Calculated properties

Q: What does MS1 give for W8Al3B [P422]?
A: The volume is 14 Å³ per atom.

Q: What does PBEsol give for Ba2AlNbO6 [Fm-3m]?
A: The shear modulus (Hill average) is 103.3 GPa, the Young's modulus (Hill average) is 258.6 GPa, the elastic constant C11 is 272.2 GPa, the elastic constant C12 is 124.1 GPa, the elastic constant C44 is 129.1 GPa and the highest zone-centre vibration of the computed cell is 754.7 cm⁻¹.